Relaxed structures from a DFT study of Au on Hf's site in HfZrO4 (Pc)

They can include metastable forms and reference structures, such as a clean host or a free molecule. Learned potentials proposed many of the starting structures, and made any amorphous part.

A periodic cell (AuHf23O96Zr24, charge +1), relaxed in HSE06:
144
Lattice="-5.2731 -10.1022 5.0861 -5.25 5.0511 -10.1482 5.2808 -5.0511 -10.1641" pbc="T T T"
Zr -0.139 -1.179 -17.75
O -1.4 -4.857 -16.495
O -1.416 0.177 -16.477
O -0.715 -2.201 -15.961
Hf -2.426 -6.236 -15.241
Hf 0.187 -3.872 -15.223
Hf -2.433 -1.19 -15.211
O -3.811 -5.236 -13.973
O -1.176 -4.891 -13.957
O -3.773 -0.177 -13.935
O -1.154 0.168 -13.947
O -4.54 -7.919 -13.408
O -1.891 -7.257 -13.446
O -4.539 -2.887 -13.419
O 0.719 -2.862 -13.426
O -1.893 -2.189 -13.425
Zr -2.763 -8.916 -12.668
Zr -5.406 -6.257 -12.662
Zr -0.13 -6.254 -12.685
Zr -2.753 -3.874 -12.683
Zr 2.482 -3.864 -12.689
Zr -0.12 -1.17 -12.661
Zr -2.743 1.184 -12.664
O -4.045 -10.281 -11.389
O -1.406 -9.93 -11.401
O -4.024 -5.232 -11.432
O 1.228 -5.227 -11.411
O -1.393 -4.869 -11.405
O 3.845 -4.865 -11.415
O -4.02 -0.172 -11.382
O -1.398 0.18 -11.401
O -3.337 -7.902 -10.876
O -0.705 -7.251 -10.893
O -5.97 -7.248 -10.86
O -3.355 -2.83 -10.922
O 1.905 -2.82 -10.9
O -5.984 -2.211 -10.884
O -0.703 -2.184 -10.871
O -3.351 2.206 -10.886
Hf 0.18 -8.934 -10.161
Hf 2.816 -6.228 -10.15
Hf -2.458 -11.278 -10.132
Hf -5.069 -8.92 -10.117
Hf -2.439 -6.226 -10.15
Hf -5.068 -3.894 -10.148
Hf 0.188 -3.868 -10.146
Hf -2.44 -1.18 -10.128
Hf -5.079 1.197 -10.133
O -3.805 -10.27 -8.852
O -1.19 -9.919 -8.875
O -3.815 -5.223 -8.926
O 1.439 -5.236 -8.882
O -6.456 -4.863 -8.867
O -1.18 -4.851 -8.857
O 4.073 -4.875 -8.883
O -3.819 -0.155 -8.873
O -6.46 0.18 -8.891
O -1.181 0.192 -8.885
O -1.891 -7.235 -8.367
O 3.341 -7.235 -8.354
O -4.55 -2.823 -8.413
O -1.921 -12.283 -8.34
O -4.527 -7.908 -8.324
O 0.697 -7.918 -8.343
O -7.197 -7.245 -8.344
O 0.721 -2.874 -8.348
O -7.199 -2.172 -8.349
O -1.927 -2.175 -8.348
O -4.554 2.203 -8.346
Zr -0.152 -11.292 -7.614
Zr -2.749 -8.883 -7.602
Zr 2.479 -8.917 -7.625
Zr -5.425 -6.225 -7.589
Zr -0.155 -6.223 -7.629
Zr -8.058 -3.856 -7.588
Zr -2.854 -3.869 -7.588
Zr 2.486 -3.871 -7.613
Zr -5.416 -1.173 -7.618
Zr -0.17 -1.203 -7.624
Zr -2.789 1.184 -7.589
O -4.26 -5.023 -6.486
O 1.241 -10.301 -6.355
O -4.023 -10.171 -6.306
O -1.384 -9.897 -6.322
O -9.353 -5.226 -6.307
O 1.173 -5.202 -6.337
O -1.59 -5.033 -6.342
O -6.778 -4.883 -6.305
O -4.057 -0.169 -6.328
O -1.412 0.164 -6.33
O -0.725 -12.284 -5.796
O 1.879 -7.897 -5.818
O -5.981 -7.243 -5.789
O -8.636 -2.848 -5.789
O -3.377 -2.811 -5.813
O 1.927 -2.849 -5.797
O -0.743 -2.253 -5.84
O -6.004 -2.2 -5.835
O -3.358 2.197 -5.789
O -3.253 -7.769 -5.736
O -0.669 -7.221 -5.698
Hf 0.172 -13.966 -5.063
Hf -2.446 -11.269 -5.064
Hf 0.214 -9 -5.051
Hf -5.116 -3.863 -5.088
Hf 0.241 -3.823 -5.058
Hf -2.464 -1.178 -5.073
Hf -5.085 -8.88 -5.024
Hf -7.738 -6.229 -5.043
Au -2.193 -6.292 -4.857
O -3.687 -5.261 -3.931
O -3.838 -10.304 -3.786
O -1.204 -9.925 -3.785
O -9.081 -5.214 -3.777
O -1.139 -4.952 -3.831
O -6.41 -4.909 -3.784
O -3.832 -0.195 -3.794
O -1.203 0.168 -3.795
O -1.927 -12.291 -3.27
O -7.192 -7.248 -3.251
O 0.694 -2.886 -3.27
O -1.909 -2.216 -3.294
O -4.558 -7.947 -3.227
O -4.547 -2.918 -3.247
O -1.963 -7.239 -3.142
Zr -2.829 -8.998 -2.484
Zr -5.43 -6.276 -2.505
Zr -0.056 -6.274 -2.452
Zr -2.783 -3.853 -2.52
Zr -0.16 -1.173 -2.515
O -4.05 -5.235 -1.3
O -1.395 -4.871 -1.283
O -4.062 -10.305 -1.238
O -1.418 -9.934 -1.241
O -3.369 -7.926 -0.699
O -6.002 -7.254 -0.712
O -3.361 -2.862 -0.723
O -0.742 -2.195 -0.731
Hf -2.452 -11.275 0.037
Hf -5.105 -8.932 0.028
Hf -2.461 -6.233 -0.006
O -3.842 -5.223 1.248
O -3.844 -10.287 1.291
O -4.586 -7.923 1.819

A periodic cell (AuHf23O96Zr24, net moment 1 μB), relaxed in HSE06:
144
Lattice="-5.2731 -10.1022 5.0861 -5.25 5.0511 -10.1482 5.2808 -5.0511 -10.1641" pbc="T T T"
Zr -0.133 -1.176 -17.759
O -1.401 -4.859 -16.5
O -1.371 0.195 -16.482
O -0.712 -2.197 -15.96
Hf -2.432 -6.228 -15.242
Hf 0.19 -3.875 -15.23
Hf -2.427 -1.176 -15.227
O -3.83 -5.229 -13.978
O -1.184 -4.885 -13.975
O -3.809 -0.178 -13.95
O -1.172 0.174 -13.952
O -4.546 -7.917 -13.404
O -1.906 -7.239 -13.435
O -4.557 -2.872 -13.421
O 0.712 -2.866 -13.423
O -1.908 -2.18 -13.417
Zr -2.764 -8.916 -12.675
Zr -0.135 -6.252 -12.696
Zr -5.411 -6.238 -12.672
Zr -2.767 -3.869 -12.695
Zr 2.486 -3.868 -12.689
Zr -0.133 -1.172 -12.669
Zr -2.77 1.187 -12.675
O -4.027 -10.29 -11.396
O -1.395 -9.926 -11.409
O -4.022 -5.234 -11.43
O 1.23 -5.233 -11.418
O -1.392 -4.871 -11.447
O 3.849 -4.86 -11.41
O -4.009 -0.175 -11.383
O -1.403 0.183 -11.4
O -3.333 -7.916 -10.869
O -0.704 -7.252 -10.896
O -5.965 -7.243 -10.859
O -3.333 -2.848 -10.905
O 1.917 -2.831 -10.893
O -0.7 -2.181 -10.867
O -3.347 2.205 -10.88
O -5.929 -2.162 -10.804
Hf 0.195 -8.925 -10.151
Hf -2.438 -6.218 -10.167
Hf 2.817 -6.232 -10.153
Hf 0.193 -3.87 -10.159
Hf -2.448 -11.274 -10.137
Hf -5.065 -8.924 -10.128
Hf -5.054 -3.881 -10.126
Hf -2.439 -1.182 -10.124
Hf -5.079 1.193 -10.133
O -3.811 -10.268 -8.86
O -1.193 -9.911 -8.877
O -3.809 -5.228 -8.916
O 1.44 -5.223 -8.889
O -6.454 -4.866 -8.864
O -1.188 -4.891 -8.947
O 4.073 -4.867 -8.884
O -3.823 -0.161 -8.874
O -6.464 0.186 -8.888
O -1.196 0.18 -8.871
O -4.537 -2.836 -8.373
O -1.927 -12.278 -8.334
O -4.542 -7.912 -8.32
O 0.701 -7.913 -8.335
O -7.203 -7.24 -8.336
O -1.91 -7.213 -8.34
O 3.34 -7.224 -8.343
O 0.714 -2.885 -8.339
O -7.204 -2.168 -8.328
O -1.919 -2.182 -8.326
O -4.554 2.194 -8.333
Zr -0.154 -11.285 -7.611
Zr -2.761 -8.881 -7.598
Zr 2.47 -8.912 -7.625
Zr -5.413 -6.219 -7.589
Zr -0.165 -6.172 -7.617
Zr -8.06 -3.86 -7.595
Zr -2.782 -3.897 -7.565
Zr 2.498 -3.872 -7.615
Zr -5.416 -1.182 -7.621
Zr -0.167 -1.21 -7.599
Zr -2.787 1.181 -7.59
O -4.174 -5.079 -6.454
O -1.231 -4.691 -6.454
O 1.228 -10.29 -6.353
O -4.036 -10.213 -6.315
O -1.397 -9.902 -6.328
O 1.285 -5.264 -6.339
O -9.335 -5.228 -6.312
O -6.739 -4.876 -6.316
O -4.05 -0.178 -6.33
O -1.412 0.194 -6.325
O -0.721 -12.277 -5.785
O 1.883 -7.908 -5.796
O -5.981 -7.236 -5.779
O -8.626 -2.853 -5.781
O 1.923 -2.862 -5.807
O -3.337 -2.842 -5.775
O -5.988 -2.196 -5.814
O -3.353 2.196 -5.783
O -3.326 -7.867 -5.717
O -0.757 -7.211 -5.729
O -0.68 -2.136 -5.743
Hf 0.174 -13.967 -5.07
Hf -2.456 -11.264 -5.067
Hf 0.192 -8.953 -5.066
Hf -7.732 -6.224 -5.052
Hf -5.1 -3.876 -5.094
Hf 0.199 -3.878 -5.115
Hf -2.447 -1.178 -5.06
Hf -5.1 -8.904 -5.028
Au -2.341 -6.373 -4.838
O -3.804 -5.326 -3.878
O -1.225 -4.973 -3.859
O -3.858 -10.321 -3.788
O -1.228 -9.892 -3.788
O -9.092 -5.218 -3.783
O -6.444 -4.886 -3.792
O -3.839 -0.191 -3.795
O -1.21 0.173 -3.783
O -1.929 -12.272 -3.263
O -7.192 -7.241 -3.252
O -4.558 -2.929 -3.251
O -4.561 -7.962 -3.207
O 0.666 -2.911 -3.246
O -1.935 -2.204 -3.25
O -1.93 -7.207 -2.849
Zr -2.842 -9.011 -2.465
Zr -5.429 -6.259 -2.52
Zr -0.073 -6.235 -2.476
Zr -2.794 -3.89 -2.545
Zr -0.158 -1.197 -2.519
O -4.038 -5.241 -1.283
O -1.379 -4.833 -1.277
O -4.048 -10.299 -1.236
O -1.409 -9.93 -1.233
O -5.989 -7.242 -0.696
O -3.352 -2.868 -0.722
O -0.721 -2.172 -0.696
O -3.359 -7.95 -0.636
Hf -2.453 -11.289 0.034
Hf -5.108 -8.931 0.039
Hf -2.446 -6.235 -0.014
O -3.847 -10.297 1.291
O -3.841 -5.232 1.255
O -4.598 -7.935 1.848

A periodic cell (AuHf23O96Zr24, charge -2, net moment 1 μB), relaxed in HSE06:
144
Lattice="-5.2731 -10.1022 5.0861 -5.25 5.0511 -10.1482 5.2808 -5.0511 -10.1641" pbc="T T T"
Zr -0.134 -1.176 -17.768
O -1.386 -4.859 -16.505
O -1.362 0.198 -16.49
O -0.684 -2.183 -15.949
Hf -2.428 -6.224 -15.247
Hf 0.197 -3.883 -15.245
Hf -2.429 -1.18 -15.237
O -3.832 -5.232 -13.979
O -1.188 -4.873 -13.987
O -3.8 -0.171 -13.968
O -1.172 0.173 -13.963
O -4.56 -7.912 -13.404
O -1.921 -7.222 -13.432
O -4.598 -2.86 -13.426
O 0.705 -2.876 -13.422
O -1.928 -2.179 -13.413
Zr -2.778 -8.912 -12.693
Zr -5.422 -6.211 -12.684
Zr -0.138 -6.243 -12.703
Zr -2.787 -3.868 -12.704
Zr 2.485 -3.867 -12.687
Zr -0.14 -1.184 -12.689
Zr -2.777 1.179 -12.686
O -1.399 -4.866 -11.46
O -4.016 -10.292 -11.412
O -1.386 -9.919 -11.43
O -4.025 -5.233 -11.434
O 1.223 -5.234 -11.423
O 3.841 -4.863 -11.407
O -4.004 -0.179 -11.403
O -1.396 0.183 -11.404
O -3.337 -7.917 -10.887
O -0.701 -7.253 -10.908
O -5.97 -7.234 -10.874
O -3.31 -2.87 -10.894
O 1.928 -2.856 -10.877
O -0.704 -2.189 -10.869
O -3.346 2.195 -10.874
O -5.808 -2.074 -10.596
Hf -2.43 -11.271 -10.153
Hf 0.216 -8.929 -10.162
Hf -2.435 -6.222 -10.18
Hf 2.812 -6.244 -10.154
Hf 0.188 -3.874 -10.157
Hf -5.067 -8.922 -10.148
Hf -5.038 -3.871 -10.097
Hf -2.44 -1.187 -10.129
Hf -5.08 1.179 -10.14
O -1.193 -4.902 -8.96
O -3.814 -10.272 -8.885
O -1.173 -9.931 -8.899
O -3.801 -5.237 -8.915
O 1.444 -5.217 -8.895
O -6.454 -4.866 -8.859
O 4.066 -4.856 -8.883
O -3.825 -0.166 -8.883
O -6.472 0.199 -8.876
O -1.207 0.175 -8.867
O -4.559 -7.91 -8.363
O 0.74 -7.918 -8.377
O -1.907 -7.239 -8.39
O -1.937 -12.282 -8.343
O -7.203 -7.24 -8.345
O 3.344 -7.219 -8.334
O -4.518 -2.863 -8.314
O 0.716 -2.874 -8.348
O -7.22 -2.16 -8.286
O -1.916 -2.186 -8.321
O -4.552 2.185 -8.322
Zr -0.155 -11.286 -7.618
Zr -2.783 -8.884 -7.603
Zr 2.481 -8.934 -7.643
Zr -5.417 -6.228 -7.583
Zr -0.165 -6.2 -7.617
Zr -8.07 -3.862 -7.599
Zr 2.492 -3.867 -7.615
Zr -5.424 -1.194 -7.639
Zr -0.156 -1.197 -7.596
Zr -2.781 1.18 -7.598
Zr -2.765 -3.912 -7.547
O -4.196 -5.066 -6.463
O -1.173 -4.65 -6.482
O 1.229 -10.29 -6.365
O -4.05 -10.318 -6.336
O -1.41 -9.936 -6.346
O 1.308 -5.277 -6.345
O -9.34 -5.228 -6.312
O -6.753 -4.882 -6.323
O -4.043 -0.188 -6.342
O -1.412 0.196 -6.323
O -0.663 -7.292 -5.897
O -0.724 -12.279 -5.778
O -3.402 -7.989 -5.846
O 1.946 -7.942 -5.781
O -5.99 -7.235 -5.771
O -8.622 -2.858 -5.764
O 1.925 -2.858 -5.809
O -5.98 -2.182 -5.8
O -3.339 2.189 -5.782
O -3.313 -2.862 -5.746
O -0.663 -2.118 -5.721
Hf 0.163 -13.965 -5.074
Hf -2.474 -11.257 -5.067
Hf -5.081 -8.932 -5.055
Hf 0.181 -8.931 -5.095
Hf -7.743 -6.225 -5.059
Hf -5.098 -3.879 -5.078
Hf 0.189 -3.901 -5.096
Hf -2.441 -1.188 -5.051
Au -2.38 -6.43 -4.916
O -3.863 -10.3 -3.802
O -1.237 -9.858 -3.796
O -9.116 -5.225 -3.789
O -3.915 -5.249 -3.825
O -6.502 -4.854 -3.807
O -1.189 -4.9 -3.797
O -3.837 -0.177 -3.805
O -1.219 0.172 -3.774
O -1.935 -12.256 -3.255
O -4.558 -2.877 -3.257
O -4.566 -7.947 -3.215
O -7.199 -7.227 -3.248
O 0.689 -2.893 -3.23
O -1.938 -2.192 -3.232
Zr -5.42 -6.218 -2.558
Zr -2.792 -3.931 -2.584
O -1.979 -7.129 -2.484
Zr -0.151 -6.223 -2.468
Zr -0.164 -1.206 -2.516
Zr -2.825 -8.91 -2.435
O -4.026 -5.251 -1.275
O -4.042 -10.284 -1.245
O -1.391 -9.899 -1.225
O -1.367 -4.778 -1.242
O -5.971 -7.238 -0.695
O -3.344 -2.867 -0.733
O -0.703 -2.153 -0.667
O -3.357 -8.009 -0.509
Hf -2.415 -6.265 -0.061
Hf -2.455 -11.276 0.022
Hf -5.124 -8.937 0.049
O -3.828 -5.259 1.243
O -3.855 -10.313 1.293
O -4.631 -7.966 1.895

A periodic cell (AuHf23O96Zr24, charge -2, net moment 1 μB), relaxed in HSE06:
144
Lattice="-5.2731 -10.1022 5.0861 -5.25 5.0511 -10.1482 5.2808 -5.0511 -10.1641" pbc="T T T"
Zr -0.152 -1.156 -17.777
O -1.16 0.394 -16.642
O -1.397 -4.892 -16.507
O -0.65 -2.248 -16.057
Hf 0.194 -3.887 -15.255
Hf -2.461 -6.213 -15.227
Au -2.367 -1.386 -15.076
O -3.85 -5.256 -13.963
O -1.225 -4.814 -13.956
O -3.902 -0.205 -13.985
O -1.176 0.144 -13.957
O -4.544 -7.932 -13.422
O -1.922 -7.212 -13.415
O -4.554 -2.903 -13.375
O 0.664 -2.867 -13.438
Zr -2.768 -8.925 -12.689
Zr -5.416 -6.255 -12.67
Zr -0.159 -6.218 -12.696
Zr 2.476 -3.875 -12.715
Zr -2.779 1.113 -12.744
Zr -2.812 -3.866 -12.595
O -1.967 -2.084 -12.643
Zr -0.138 -1.179 -12.628
O 3.864 -4.873 -11.472
O -3.953 -10.335 -11.419
O -1.372 -9.911 -11.416
O -4.029 -5.24 -11.405
O 1.238 -5.24 -11.446
O -1.379 -4.854 -11.386
O -4.013 -0.206 -11.435
O -1.354 0.266 -11.402
O -3.336 -7.916 -10.883
O -0.707 -7.241 -10.886
O 1.953 -2.877 -10.906
O -5.958 -2.194 -10.855
O -3.331 2.177 -10.893
O -5.924 -7.176 -10.796
O -3.344 -2.965 -10.669
O -0.545 -2.081 -10.608
Hf -2.44 -11.29 -10.163
Hf -5.071 -8.959 -10.17
Hf 0.196 -8.929 -10.16
Hf 2.828 -6.229 -10.192
Hf -2.402 -1.221 -10.221
Hf -5.052 1.165 -10.158
Hf -2.442 -6.232 -10.138
Hf -5.111 -3.893 -10.111
Hf 0.225 -3.878 -10.109
O 4.07 -4.909 -8.972
O -3.81 -10.28 -8.894
O -1.182 -9.936 -8.888
O -3.842 -5.269 -8.867
O 1.462 -5.244 -8.927
O -1.192 -4.873 -8.87
O -3.815 -0.215 -8.917
O -6.441 0.164 -8.896
O -1.209 0.192 -8.888
O -6.479 -4.886 -8.849
O 0.704 -7.917 -8.375
O -1.94 -7.247 -8.357
O 3.356 -7.246 -8.402
O -4.528 2.178 -8.373
O -1.938 -12.288 -8.338
O -4.572 -7.951 -8.304
O -7.199 -7.25 -8.306
O -4.618 -2.922 -8.265
O 0.745 -2.87 -8.326
O -7.205 -2.187 -8.339
O -1.957 -2.167 -8.298
Zr -0.161 -1.201 -7.651
Zr -0.15 -11.294 -7.615
Zr -2.787 -8.931 -7.612
Zr 2.48 -8.892 -7.615
Zr -5.425 -6.264 -7.591
Zr -0.154 -6.236 -7.595
Zr -8.056 -3.874 -7.597
Zr -2.807 -3.869 -7.611
Zr 2.498 -3.919 -7.559
Zr -5.422 -1.19 -7.614
Zr -2.787 1.161 -7.639
O 1.067 -5.074 -6.475
O -4.039 -0.195 -6.361
O -1.404 0.185 -6.353
O -4.014 -10.289 -6.329
O 1.213 -10.325 -6.348
O -1.407 -9.927 -6.33
O -9.319 -5.241 -6.332
O -4.077 -5.235 -6.324
O -6.7 -4.87 -6.317
O -1.49 -4.889 -6.335
O 1.86 -7.996 -5.858
O -0.715 -12.299 -5.795
O -3.356 -7.914 -5.8
O -0.727 -7.242 -5.783
O -8.613 -2.863 -5.787
O -3.359 -2.866 -5.776
O 1.95 -2.869 -5.758
O -5.992 -2.184 -5.774
O -0.717 -2.189 -5.812
O -3.322 2.153 -5.777
O -5.963 -7.211 -5.741
Hf 0.178 -13.983 -5.083
Hf -2.45 -11.297 -5.055
Hf -5.09 -8.93 -5.066
Hf 0.182 -8.939 -5.067
Hf -7.729 -6.251 -5.064
Hf -2.48 -6.232 -5.071
Hf -5.105 -3.87 -5.07
Hf 0.165 -3.886 -5.09
Hf -2.446 -1.18 -5.095
O -3.836 -10.275 -3.809
O -1.217 -9.935 -3.793
O -9.097 -5.224 -3.805
O -3.853 -5.232 -3.801
O -6.475 -4.863 -3.793
O -1.239 -4.861 -3.819
O -3.85 -0.188 -3.826
O -1.206 0.171 -3.834
O -1.936 -7.234 -3.26
O -4.578 -2.868 -3.252
O 0.704 -2.884 -3.269
O -1.938 -2.178 -3.28
O -1.926 -12.295 -3.247
O -4.563 -7.924 -3.247
O -7.197 -7.226 -3.244
Zr -0.157 -6.225 -2.57
Zr -0.156 -1.199 -2.551
Zr -2.791 -8.929 -2.524
Zr -5.425 -6.234 -2.53
Zr -2.796 -3.868 -2.541
O -4.054 -10.298 -1.268
O -4.034 -5.248 -1.26
O -1.404 -4.875 -1.278
O -1.422 -9.914 -1.249
O -0.718 -2.209 -0.756
O -3.349 -7.921 -0.708
O -5.975 -7.241 -0.711
O -3.355 -2.873 -0.734
Hf -2.451 -11.297 0.023
Hf -5.094 -8.941 -0.006
Hf -2.447 -6.227 0
O -3.848 -10.286 1.269
O -3.832 -5.228 1.268
O -4.586 -7.934 1.817

A periodic cell (AuHf23O96Zr24, charge -3), relaxed in HSE06:
144
Lattice="-5.2731 -10.1022 5.0861 -5.25 5.0511 -10.1482 5.2808 -5.0511 -10.1641" pbc="T T T"
Zr -0.142 -1.163 -17.763
O -1.189 0.336 -16.598
O -1.432 -4.872 -16.508
O -0.509 -2.314 -16.191
Hf -2.448 -6.211 -15.227
Hf 0.193 -3.87 -15.244
Au -2.558 -2.148 -14.817
O -3.842 -5.243 -13.952
O -1.186 -4.871 -13.944
O -3.985 -0.137 -13.888
O -1.111 0.255 -13.856
O -4.546 -7.919 -13.405
O -1.921 -7.225 -13.427
O 0.68 -2.844 -13.449
O -4.679 -2.969 -13.233
O -1.958 -2.089 -12.858
Zr -2.766 1.095 -12.752
Zr -2.769 -8.912 -12.669
Zr -5.425 -6.252 -12.651
Zr -0.146 -6.227 -12.686
Zr 2.471 -3.857 -12.702
Zr -0.133 -1.134 -12.652
Zr -2.819 -3.905 -12.589
O 3.858 -4.854 -11.457
O -3.945 -10.335 -11.405
O -1.371 -9.927 -11.423
O -4.025 -5.258 -11.383
O 1.224 -5.226 -11.42
O -1.395 -4.875 -11.373
O -3.997 -0.214 -11.38
O -1.372 0.23 -11.355
O -3.329 -7.923 -10.857
O -0.726 -7.27 -10.922
O 1.947 -2.862 -10.895
O -3.316 2.189 -10.913
O -5.933 -7.192 -10.8
O -5.949 -2.176 -10.802
O -3.318 -2.933 -10.717
O -0.614 -2.138 -10.705
Hf -5.103 -8.985 -10.151
Hf 0.196 -8.941 -10.205
Hf 2.829 -6.221 -10.188
Hf -2.409 -1.198 -10.152
Hf -5.029 1.193 -10.151
Hf -2.431 -11.288 -10.15
Hf -2.417 -6.253 -10.098
Hf -5.079 -3.876 -10.112
Hf 0.214 -3.882 -10.083
O 4.072 -4.89 -8.96
O -3.799 -10.276 -8.88
O -1.169 -9.935 -8.889
O -3.806 -5.244 -8.857
O 1.499 -5.242 -8.892
O -3.801 -0.203 -8.869
O -6.417 0.16 -8.903
O -1.19 0.18 -8.854
O -6.448 -4.865 -8.845
O -1.14 -4.911 -8.839
O 0.715 -7.902 -8.531
O 3.395 -7.277 -8.468
O -4.465 2.207 -8.421
O -1.924 -12.271 -8.312
O -4.519 -7.902 -8.309
O -1.888 -7.257 -8.31
O -7.185 -7.223 -8.298
O -4.583 -2.899 -8.276
O 0.752 -2.848 -8.341
O -7.202 -2.172 -8.321
O -1.929 -2.184 -8.294
Zr 2.478 -8.898 -7.69
Zr -0.142 -11.279 -7.596
Zr -2.784 -8.917 -7.602
Zr -5.421 -6.261 -7.589
Zr -8.047 -3.857 -7.584
Zr -2.765 -3.888 -7.589
Zr -5.413 -1.185 -7.61
Zr -0.138 -1.204 -7.607
Zr -2.774 1.177 -7.606
Zr -0.054 -6.318 -7.5
Zr 2.515 -3.93 -7.523
O 1.083 -5.04 -6.438
O -4.018 -10.281 -6.315
O 1.23 -10.286 -6.321
O -1.391 -9.904 -6.317
O 1.582 -7.762 -6.255
O -9.317 -5.225 -6.32
O -4.074 -5.227 -6.32
O -6.701 -4.865 -6.309
O -1.476 -4.908 -6.314
O -4.048 -0.188 -6.338
O -1.393 0.181 -6.333
O -0.707 -12.281 -5.777
O -3.365 -7.913 -5.783
O -3.352 -2.862 -5.769
O -8.616 -2.847 -5.785
O 1.946 -2.836 -5.757
O -5.992 -2.18 -5.786
O -0.719 -2.191 -5.799
O -5.96 -7.214 -5.74
O -0.775 -7.243 -5.686
O -3.252 2.129 -5.745
Hf 0.175 -13.977 -5.066
Hf -7.733 -6.247 -5.057
Hf -2.501 -6.219 -5.051
Hf -5.109 -3.867 -5.071
Hf -2.443 -1.174 -5.076
Hf -2.451 -11.294 -5.04
Hf -5.09 -8.93 -5.049
Hf 0.182 -8.926 -5.039
Hf 0.178 -3.888 -5.049
O -3.827 -10.269 -3.795
O -1.22 -9.928 -3.797
O -9.081 -5.199 -3.8
O -3.882 -5.227 -3.8
O -6.473 -4.86 -3.791
O -1.281 -4.836 -3.811
O -3.824 -0.185 -3.797
O -1.193 0.188 -3.821
O -4.573 -2.864 -3.27
O 0.736 -2.807 -3.286
O -1.93 -2.166 -3.276
O -1.924 -12.287 -3.236
O -4.565 -7.929 -3.236
O -7.177 -7.228 -3.244
O -1.979 -7.193 -3.209
Zr -2.79 -3.863 -2.552
Zr -2.781 -8.916 -2.513
Zr -5.421 -6.231 -2.535
Zr -0.159 -6.197 -2.545
Zr -0.147 -1.179 -2.544
O -4.013 -5.255 -1.272
O -1.394 -4.861 -1.275
O -4.046 -10.282 -1.25
O -1.414 -9.909 -1.239
O -3.353 -2.857 -0.781
O -0.706 -2.197 -0.769
O -3.336 -7.921 -0.69
O -5.953 -7.229 -0.701
Hf -2.444 -11.288 0.044
Hf -5.087 -8.927 0.01
Hf -2.428 -6.229 -0.005
O -3.826 -10.248 1.28
O -3.826 -5.239 1.26
O -4.582 -7.915 1.834
